Mn2C in P-31m by DFT-r2SCAN -> plasma frequency 3.39 eV, √⟨v_F²⟩ 2.84 ×10⁵ m/s, ρλ 15.0 ×10⁻¹⁶ Ω m², plasma frequency along the direction where it is lowest 3.13 eV, max. plasma freq. 3.85 eV, electrical resistivity times electron mean free path (ρ·λ) for transport along the best axis 11.9 ×10⁻¹⁶ Ω m²
Sc2Co5AlB2 in P4/mbm by DFT-r2SCAN -> plasma frequency 1.69 eV, √⟨v_F²⟩ 2.32 ×10⁵ m/s, ρλ 42.7 ×10⁻¹⁶ Ω m², plasma frequency along the direction where it is lowest 1.20 eV, max. plasma freq. 2.40 eV, electrical resistivity times electron mean free path (ρ·λ) for transport along the best axis 23.0 ×10⁻¹⁶ Ω m²
ordered Sr0.5Ca0.5GaAl in P-3m1 by DFT-r2SCAN -> plasma frequency 2.48 eV, √⟨v_F²⟩ 4.54 ×10⁵ m/s, ρλ 41.7 ×10⁻¹⁶ Ω m², plasma frequency along the direction where it is lowest 1.95 eV, max. plasma freq. 2.71 eV, electrical resistivity times electron mean free path (ρ·λ) for transport along the best axis 36.7 ×10⁻¹⁶ Ω m²
Pd2Ge in Pnma by DFT-r2SCAN -> plasma frequency 4.31 eV, √⟨v_F²⟩ 7.44 ×10⁵ m/s, ρλ 20.6 ×10⁻¹⁶ Ω m², plasma frequency along the direction where it is lowest 3.60 eV, max. plasma freq. 4.69 eV, electrical resistivity times electron mean free path (ρ·λ) for transport along the best axis 16.9 ×10⁻¹⁶ Ω m²
Rh7Ir2 in P-31m by DFT-r2SCAN -> plasma frequency 7.87 eV, √⟨v_F²⟩ 5.38 ×10⁵ m/s, ρλ 4.58 ×10⁻¹⁶ Ω m², plasma frequency along the direction where it is lowest 7.75 eV, max. plasma freq. 7.93 eV, electrical resistivity times electron mean free path (ρ·λ) for transport along the best axis 4.49 ×10⁻¹⁶ Ω m²
La3MgIr2 in Ibam by DFT-r2SCAN -> plasma frequency 2.52 eV, √⟨v_F²⟩ 3.41 ×10⁵ m/s, ρλ 29.6 ×10⁻¹⁶ Ω m², plasma frequency along the direction where it is lowest 2.06 eV, max. plasma freq. 3.07 eV, electrical resistivity times electron mean free path (ρ·λ) for transport along the best axis 22.7 ×10⁻¹⁶ Ω m²
Y8GaSe4S3 in R-3m by DFT-r2SCAN -> plasma frequency 3.06 eV, √⟨v_F²⟩ 5.38 ×10⁵ m/s, ρλ 30.4 ×10⁻¹⁶ Ω m², plasma frequency along the direction where it is lowest 2.39 eV, max. plasma freq. 3.34 eV, electrical resistivity times electron mean free path (ρ·λ) for transport along the best axis 26.0 ×10⁻¹⁶ Ω m²
Cu2Sb2S5 in C2/m by r²SCAN+rVV10 -> plasma frequency 2.39 eV, √⟨v_F²⟩ 2.90 ×10⁵ m/s, ρλ 26.6 ×10⁻¹⁶ Ω m², plasma frequency along the direction where it is lowest 1.64 eV, max. plasma freq. 3.09 eV, electrical resistivity times electron mean free path (ρ·λ) for transport along the best axis 16.0 ×10⁻¹⁶ Ω m²
PtAuIn2 in P-3m1 by DFT-r2SCAN -> plasma frequency 7.27 eV, √⟨v_F²⟩ 11.0 ×10⁵ m/s, ρλ 10.6 ×10⁻¹⁶ Ω m², plasma frequency along the direction where it is lowest 5.35 eV, max. plasma freq. 8.07 eV, electrical resistivity times electron mean free path (ρ·λ) for transport along the best axis 8.79 ×10⁻¹⁶ Ω m²
EuLu2Po4 in P2/m by r²SCAN+rVV10 -> plasma frequency 0.32 eV, √⟨v_F²⟩ 1.99 ×10⁵ m/s, plasma frequency along the direction where it is lowest 0.14 eV, max. plasma freq. 0.39 eV, electrical resistivity times electron mean free path (ρ·λ) for transport along the best axis 910 ×10⁻¹⁶ Ω m², spin polarization of the current 100 %
Pd5BiSe2 in I4/mmm by r²SCAN+rVV10 -> plasma frequency 4.37 eV, √⟨v_F²⟩ 5.42 ×10⁵ m/s, ρλ 14.2 ×10⁻¹⁶ Ω m², plasma frequency along the direction where it is lowest 2.50 eV, max. plasma freq. 5.06 eV, electrical resistivity times electron mean free path (ρ·λ) for transport along the best axis 10.6 ×10⁻¹⁶ Ω m²
MgAg8Sn2 in C2/m by DFT-r2SCAN -> plasma frequency 5.78 eV, √⟨v_F²⟩ 9.32 ×10⁵ m/s, ρλ 14.9 ×10⁻¹⁶ Ω m², plasma frequency along the direction where it is lowest 5.48 eV, max. plasma freq. 6.05 eV, electrical resistivity times electron mean free path (ρ·λ) for transport along the best axis 14.3 ×10⁻¹⁶ Ω m²
Sc2TiPt3 in Immm by DFT-r2SCAN -> plasma frequency 3.66 eV, √⟨v_F²⟩ 4.45 ×10⁵ m/s, ρλ 18.2 ×10⁻¹⁶ Ω m², plasma frequency along the direction where it is lowest 1.80 eV, max. plasma freq. 5.01 eV, electrical resistivity times electron mean free path (ρ·λ) for transport along the best axis 11.1 ×10⁻¹⁶ Ω m²
Rh5SnB2 in Immm by DFT-r2SCAN -> plasma frequency 3.79 eV, √⟨v_F²⟩ 3.67 ×10⁵ m/s, ρλ 13.3 ×10⁻¹⁶ Ω m², plasma frequency along the direction where it is lowest 3.61 eV, max. plasma freq. 3.98 eV, electrical resistivity times electron mean free path (ρ·λ) for transport along the best axis 12.6 ×10⁻¹⁶ Ω m²
Pd3Ge in Cmcm by DFT-r2SCAN -> plasma frequency 5.43 eV, √⟨v_F²⟩ 6.11 ×10⁵ m/s, ρλ 11.0 ×10⁻¹⁶ Ω m², plasma frequency along the direction where it is lowest 4.87 eV, max. plasma freq. 5.80 eV, electrical resistivity times electron mean free path (ρ·λ) for transport along the best axis 8.94 ×10⁻¹⁶ Ω m²
Y2Au4ZnSi3 in P-4m2 by DFT-r2SCAN -> plasma frequency 4.85 eV, √⟨v_F²⟩ 7.72 ×10⁵ m/s, ρλ 17.0 ×10⁻¹⁶ Ω m², plasma frequency along the direction where it is lowest 4.48 eV, max. plasma freq. 5.03 eV, electrical resistivity times electron mean free path (ρ·λ) for transport along the best axis 15.5 ×10⁻¹⁶ Ω m²